Simulation summary

At the GGA-PBE level, Co₂NiCu₃ [No. 164] (using the Pt₂NiCu₃ cell parameters) shows a magnetic moment of 0.69 μB/atom.

According to PBE+D3(BJ), HfVSe₄ [No. 164] (biaxially strained by +2% in the (0001) plane, cell otherwise fixed) has a magnetic moment of 0.18 μB/atom.

At the r²SCAN level, Na2MgCoF6 [P4/mmm] shows a magnetic moment of 0.00 μB/atom.

At the GGA-PBE level, TiTaFe₆ [No. 194] shows a magnetic moment of 1.34 μB/atom.

At the vdW-DF-C09 level, KBiRu2O6 [Imm2] shows a magnetic moment of 0.30 μB/atom.

At the GGA-PBEsol level, Mn₂PBr [No. 8] (uniaxial strain ∥ [100]: -1%) shows a magnetic moment of 0.00 μB/atom.

According to DFT-LDA, RbVCl3 [P63/mmc] (+2.25% biaxial strain in the (0001) plane) has a magnetic moment of 0.45 μB/atom.

According to optB88-vdW, CdMnSe₂ [No. 12] has a magnetic moment of 0.00 μB/atom.

At the r²SCAN level, Na₂Mn₂Sb₂O₇ [No. 164] shows a magnetic moment of 0.61 μB/atom.

According to PBEsol+U, a 2D sheet of SnGeRhVTe₆ (+1.2% in-plane biaxial strain) has a magnetic moment of 0.20 μB/atom.

At the GGA-PBEsol level, NbV₃O₈ [No. 65] (strained +1.12% in shear between [001] and [010]) shows a magnetic moment of 0.33 μB/atom.

According to GGA-PBEsol, RuWO₅ [No. 107] has a magnetic moment of 0.10 μB/atom.

At the GGA-PBE level, FeNiB [No. 46] shows a magnetic moment of 0.72 μB/atom.

At the GGA-PBEsol level, ordered EuIn₀.₅Al₁.₅ [No. 166] shows a magnetic moment of 2.33 μB/atom.

At the r²SCAN level, Cs₂Co₃HfF₁₂ [No. 166] shows a magnetic moment of 0.17 μB/atom.

According to GGA-PBEsol, LiMnAu₂ [No. 225] (at 2 GPa) has a magnetic moment of 1.00 μB/atom.

At the DFT-LDA level, Fe3Co2 [Fmmm] (+2.25% biaxial strain in the (001) plane) shows a magnetic moment of 2.14 μB/atom.

According to r²SCAN, AgNiW₂O₈ [No. 15] has a magnetic moment of 0.16 μB/atom.

According to PBEsol+U, CoO [No. 119] (strained +2.4% in shear between [110] and [001]) has a magnetic moment of 0.00 μB/atom.

According to GGA-PBE, rock-salt HoAs (remark: not the ground state) has a magnetic moment of 1.92 μB/atom.

At the PBE+U level, AgPtCrF₆ [No. 159] shows a magnetic moment of 0.00 μB/atom.

At the r²SCAN level, MnSe [No. 194] (uniaxial strain ∥ [0001]: +1%) shows a magnetic moment of 0.00 μB/atom.

According to GGA-PBE, Mn₅FeSn₂ [No. 38] (uniaxial strain ∥ [010]: +2%) has a magnetic moment of 1.29 μB/atom.

At the GGA-PBE level, FeNiAl12 [Amm2] shows a magnetic moment of 0.00 μB/atom.

At the MS2 level, NiMn₂SnO₆ [No. 146] ((0001) plane strained biaxially by -1.5%) shows a magnetic moment of 0.60 μB/atom.

At the GGA-PBEsol level, CoPd₂Ni₃ [No. 5] (uniaxial strain ∥ [001]: -2%) shows a magnetic moment of 0.74 μB/atom.

According to WC, VC [P-6m2] (+1% biaxial strain in the (0001) plane) has a magnetic moment of 0.33 μB/atom.

According to PBE+U, Eu5Au2Bi [I4/mcm] has a magnetic moment of 4.61 μB/atom.

According to vdW-DF-cx, CsNaNiF₄ [No. 107] has a magnetic moment of 0.29 μB/atom.

At the GGA-PBE level, CdCo₂O₃ [No. 119] (remark: not the ground state) shows a magnetic moment of 1.00 μB/atom.

According to GGA-PBE, CoCu₃ [No. 65] (uniaxial strain ∥ [100]: +3%) has a magnetic moment of 0.33 μB/atom.

At the GGA-PBE level, MnPdCo₂ [No. 99] (uniaxial strain ∥ [001]: +0.75%) shows a magnetic moment of 1.74 μB/atom.